Computed values

r²SCAN+rVV10 predicts that amorphous Hf61Y27La12 oxide (remark: a learned potential made the glass) has a mass density (ρ) of 7.798 g/cm³, a Young's modulus (Y) of 117 GPa, an average coordination number of the cations of 6.38, a mean bond length ⟨d⟩ of 2.206 Å and an energy of formation of -3.78 eV per atom.
r²SCAN+rVV10 predicts that amorphous Si24As15Sb10Se51 (remark: a learned potential made the glass) has a mass density (ρ) of 3.893 g/cm³, a Young's modulus (Y) of 17.8 GPa, an average CN of 2.74, a mean bond length ⟨d⟩ of 2.398 Å and an energy of formation of -0.246 eV per atom.